Within PBE0-D3(BJ)//ωB97X-D3(BJ), the gas-phase formation of Rh(CH₂CHCH₂)₂I and SiH₂ICH₂CHCH₂ from Rh(CH₂CHCH₂)₃ and SiH₂I₂ via ligand exchange (remark: not checked against measurements) is found to have an enthalpy of reaction at 298 K of -15.0 kJ/mol.

Within rev-vdW-DF2//r2SCAN+rVV10, the reaction La(OiPr)* + 2 F* → La vacancy + LaF2(OiPr)(g) at a top La atom (originally bonded to 9 F) on LaF3(0001) (1.33 nm² cell) (remark: not checked against measurements) is found to have an etch product desorption energy of 5.56 eV.

Within r2SCAN+rVV10, the reaction O-H* + Hf(NMe2)4 → O-Hf(NMe2)3* + HNMe2 (Hf(NMe2)4 = tetrakis(dimethylamido)hafnium) at a full inhibitor layer of 3-hexyne (bound by hexyne + H* → C6H11*; 2.8 per nm²) on Cu₂O(100) with bridging OH at an areal density of 5.6/nm², standing in for copper's native oxide (simulation cell cross-section 1.43 nm²) is found to have a Bader net atomic charge of the reacting O at the saddle point of -1.20 e, a Bader net atomic charge of the reacting H at the saddle point of 0.49 e, a Bader net atomic charge of the reacting Hf at the saddle point of 2.43 e and a Bader net atomic charge of the reacting N at the saddle point of -1.22 e.

a substitutional nitrogen impurity (N_O) in amorphous In-Ga-Zn-O of composition In:Ga:Zn = 2:1:1 (mean value over the sites) was studied in HSE06 (relaxed in HSE06) (remark: a learned potential made the glass; not checked against measurements, and a related check on crystals missed; the RPA puts such levels lower in energy), where its charge-state transition level (+1/−1) under the CBM equals 0.78 eV.

gaseous TiMe2⁻ (doublet, anion of: dimethyltitanium) was studied in ωB97X-D3(BJ), where its Hirshfeld charge q(Ti) equals -0.19 e, its Hirshfeld group charge of each methyl ligand equals -0.40 e, its Hirshfeld spin population on the Ti atom equals 1.08 and its unpaired spin population on each methyl ligand from Hirshfeld analysis equals -0.04.

Within optB88-vdW on rev-vdW-DF2 geometries, an ordered monolayer of the carboxylic acid C12H24O3 (R-COOH → RCOO* + H*, R = 11-hydroxyundecyl, H* on a surface anion) on adsorbate-free α-Al₂O₃(0001) (remark: not checked against measurements; a small difference, which magnifies errors) is found to have a differential reaction energy per molecule from 2.56 to 3.41 molecules/nm² (negative = favorable) of -4.2 eV and a differential reaction energy per molecule from 3.41 to 5.11 molecules/nm² (negative = favorable) of -3.2 eV.

Within HSE06 on r2SCAN geometries, a Ga atom (neighbours O at 1.85, 1.87, 1.88 and 1.89 Å; nearest metal Ga at 2.89 Å; 3.44 Å from the defect) at an O vacancy (charge +1; the missing O was bonded to 3 Ga; nearest metals Ga at 1.8 Å, Ga at 1.9 Å, Ga at 2.5 Å, Zn at 3.1 Å and Ga at 3.4 Å) in amorphous oxide of Ga and Zn in the atomic ratio 5:1 (remark: not checked against measurements; a learned potential made the glass; this method's Ga and In couplings were 30 to 70% too small in two measured radicals; the isotropic part lacks core polarization; this form is never the stable one in HSE06) is found to have an isotropic hyperfine parameter for ⁶⁹Ga of 84.0 MHz, a ⁶⁹Ga hyperfine tensor eigenvalue closest to zero of 81.0 MHz, an intermediate-magnitude principal component of the gallium-69 hyperfine interaction of 82.0 MHz and a principal ⁶⁹Ga HFCC (largest in magnitude) of 88.0 MHz.

Co at the Σ27 (115)[1-10] symmetric tilt grain boundary in fcc Cu (on Cu sites, solute coverage 3.01 atoms/nm²) was studied in PBEsol + Landauer transport (remark: the same calculation in r2SCAN missed its lab check on pure metals' clean boundaries; may depend on the cell's size; the solute hardly binds there; the solute's site lies off the boundary plane; the functionals differ widely on the added resistance; what a magnetic solute adds depends strongly on the functional; may not be converged; the boundary changed form in its last relaxation), where its excess specific resistance relative to the clean boundary equals 0.129 fΩ m², its resistance–area product (RA) equals 0.251 fΩ m², its average reflection probability R equals 22.1 % and its Landauer–Büttiker conductance per unit area equals 0.8824 ×10¹⁵ S/m².

Within HSE06-D3//r2SCAN+rVV10, trisilylamine adsorbed on bare MgO(100) (molecularly adsorbed at 0.71 per nm²) (remark: not checked against measurements; at best metastable, as a reacted form is lower in r2SCAN+rVV10) is found to have an E_ads (negative for stable adsorption) of -1.79 eV.

Within r2SCAN with a full core hole, an O atom (neighbours In at 2.09 Å (which has 6 O), In at 2.09 Å (5 O), In at 2.23 Å (5 O); 3.59 Å from the defect) at an O vacancy (charge +2; the missing O was bonded to 3 In; nearest metals In at 2.5 Å, In at 2.9 Å, In at 3.2 Å, In at 3.6 Å and In at 3.8 Å) in amorphous-phase In₂O₃ (broadening = 1 eV, energy calibrated to expt. ZnO peak) (remark: such values missed their lab check; a learned potential made the glass; includes a lasting rearrangement of the glass) is found to have an oxygen K-edge XAS onset (0.25 Mb cross-section threshold) of 531.08 eV, an E_centroid (O K-edge XAS, 528–548 eV) of 538.16 eV, an oxygen K-edge absorption peak energy (1st of 4 peaks) of 532.8 eV, an O K-edge XAS peak position (peak 2 of 4) of 536.5 eV, a photon energy at the 3rd of 4 O K-edge absorption maxima of 538.1 eV and a 4th peak energy in O K-XANES (of 4 peaks) of 545.3 eV.

Within rev-vdW-DF2 on r2SCAN+rVV10 geometries, one Ne atom in vitreous Si₃N₄ (at the bottleneck of one simulation cell, within a ring of 6 Si and 6 N, centered 1.69 Å from the nearest atom of the unperturbed glass, shortest contact Ne···N 2.15 Å) (remark: not checked against measurements; a learned potential made the glass; bonds of the glass change; the top is approximate, as no saddle converged) is found to have an Ea for permeation (highest transition state on the easiest route through the glass vs. the free gas) of 4.70 eV and an energy barrier for diffusion along the easiest path through the glass (highest point minus lowest-energy site) of 4.40 eV.

The Al_Ga defect in gallium arsenide (1 × 10²⁰ neutral defects per cubic centimeter) was studied in r2SCAN + T-matrix and Boltzmann transport (remark: this method missed its lab check), where its average phonon-defect scattering rate at 0.5 THz due to force-constant changes only equals 0.00014 ns⁻¹, its average phonon-defect scattering rate at 1 THz due to force-constant changes only equals 0.0037 ns⁻¹, its average phonon-defect scattering rate at 1.5 THz due to force-constant changes only equals 0.033 ns⁻¹, its average phonon-defect scattering rate at 2 THz due to force-constant changes only equals 0.41 ns⁻¹, its average phonon-defect scattering rate at 3 THz due to force-constant changes only equals 1.4 ns⁻¹ and its average phonon-defect scattering rate at 4 THz due to force-constant changes only equals 0.065 ns⁻¹.

an unsupported (110) nanosheet comprising 8 cationic layers of t-HfO₂ (P42/nmc) (orientation given for a 3.6 × 3.6 × 5.2 Å bulk cell, uncapped film at its equilibrium in-plane lattice constants, areas referred to the as-cut film) was studied in r2SCAN+rVV10 (remark: not checked against measurements), where its vertical distance from cation layer 1 to cation layer 2, counted from the surface and averaged over the upper and lower faces equals 2.625 Å, its vertical distance from cation layer 2 to cation layer 3, counted from the surface and averaged over the upper and lower faces equals 2.570 Å, its vertical distance from cation layer 3 to cation layer 4, counted from the surface and averaged over the upper and lower faces equals 2.550 Å and its vertical distance from cation layer 4 to cation layer 5, counted from the surface and averaged over the upper and lower faces equals 2.541 Å.

OH adlayer on Si-terminated TiSi₂ (C54) (111) (cell cross-section 1.36 nm^2) was studied in optB88-vdW//rev-vdW-DF2 (remark: not checked against measurements), where its mean reaction energy per adsorbate for forming the adlayer from H₂O(g) and H₂(g), at 0.7 nm⁻² equals -0.87 eV.

a single Rh adatom at a B step (with a triangular microfacet), with Ta in every second site of its edge, of Rh(111) was studied in transition-state theory on PBEsol (remark: the same calculation in r2SCAN+rVV10 missed its lab check on barriers; the added element's arrangement is assumed), where its step-edge diffusion hop rate per path along the lower side of the step at 25 °C equals 0.026 s⁻¹, its step-edge diffusion hop rate per path along the lower side of the step at 100 °C equals 16 s⁻¹, its step-edge diffusion hop rate per path along the lower side of the step at 250 °C equals 24000 s⁻¹ and its step-edge diffusion hop rate per path along the lower side of the step at 400 °C equals 1.4e+06 s⁻¹.

the reaction SiFN(CH3)2* → SiN(CH3)2* + F* on Si-terminated Mo3Si(110) was studied in optB88-vdW//rev-vdW-DF2 (remark: not checked against measurements), where its energy of reaction with all species adsorbed separately equals 0.46 eV.

Within r2SCAN+rVV10//rev-vdW-DF2, MoO(OH)* → Mo(OH)* + O* on the Mo/N-terminated β-Mo₂N(001) surface (remark: the same calculation in rev-vdW-DF2 missed its lab check) is found to have a barrier height from the adsorbed reactant to the transition state of 2.01 eV.

Within r2SCAN+rVV10, an unsupported (100) nanosheet comprising 8 cationic layers of t-Hf₀.₅Zr₀.₅O₂ (P42/nmc) (indexed with a = 3.6 Å, b = 3.6 Å, c = 5.2 Å, alternating Hf/Zr layers, coverage of 4 H₂O per 37 Å² surface cell on each side) (remark: not checked against measurements) is found to have a CN_eff (cation layer 1 from the surface, two-face average) of 6.0, a CN_eff (cation layer 2 from the surface, two-face average) of 6.9, a CN_eff (cation layer 3 from the surface, two-face average) of 6.7 and a CN_eff (cation layer 4 from the surface, two-face average) of 6.7.

Within TASK on r2SCAN geometries, heavily Sn-doped Si₃Ge (P-4m2) with 3.12% substitution on the Ge sublattice (3.8×10²⁰ cm⁻³) (neutral dopants arranged periodically in an ordered alloy, fixed undoped r2SCAN cell, without spin-orbit interaction) (remark: not checked against measurements) is found to have an energy of the conduction valley at 0.33 of the way from Γ to Z relative to the band edge (undoped host) of 0.254 eV and a change on doping in the energy of the conduction valley at 0.33 of the way from Γ to Z relative to the band edge of 0.006 eV.

Within HSE06 on r2SCAN geometries, an O atom (bonded to 1 Ga and 3 Zn; 3.46 Å from the defect) at an O vacancy (charge +2; the missing O was bonded to 1 In, 1 Ga and 2 Zn; nearest metals Zn at 2.6 Å, Zn at 2.9 Å, Ga at 3.1 Å, In at 3.1 Å and In at 3.4 Å) in amorphous 3:1:2 indium-gallium-zinc oxide (remark: such values missed their lab check; a learned potential made the glass; includes a lasting rearrangement of the glass) is found to have a C_Q (e²qQ/h) of ¹⁷O of 3.60 MHz.

The reaction In* + F* + HCl(g) → InCl* + HF(g) at a top In atom (originally bonded to 6 F) on (01-12) InF₃ (1.17 nm^2 surface supercell) was studied in ωB97M-V//r2SCAN+rVV10 (remark: not checked against measurements), where its energy change on ligand uptake equals -0.33 eV.

the aqueous equilibrium [VOCl(OH)(H2O)3]⁺ + Cl⁻ + H⁺ ⇌ [VOCl2(H2O)3]⁺ + H2O was studied in ωB97M-V/C-PCM//B3LYP-D4 with no outer waters and a literature proton hydration energy (remark: not checked against measurements, and ωB97M-V/SMD's mean absolute error on binding constants is 8.1 log units), where its log K value for the reaction at 25 °C equals -8.6.

Within scalar-relativistic PBE0, the isolated neutral Na–La diatomic system (zero of energy at infinitely separated atoms, lowest electronic state obtained) (remark: not checked against measurements) is found to have an interatomic potential at 0.5 Å of 1142.0 eV, an interatomic potential at 0.6 Å of 672.5 eV, an interatomic potential at 0.7 Å of 408.1 eV, an interatomic potential at 0.8 Å of 249.3 eV, an interatomic potential at 0.9 Å of 157.3 eV and an interatomic potential at 1 Å of 104.1 eV.

Li2AuSn [F-43m] (r2SCAN structure) was studied in r2SCAN+SOC + Boltzmann transport with a constant mean free path (remark: the same calculation in r2SCAN missed its lab check), where its initial slope dρ_H/dB of the ordinary Hall resistivity at 295 K (negative if electron-like) equals 2.49 ×10⁻¹⁰ m³/C.